Calculated properties

Compound  Space group  Method  Calculated minimum direct energy gap [eV]  Calculated band gap including spin-orbit coupling [eV]
InNpO4(OH)2  P-1  r2SCAN  1.33  1.17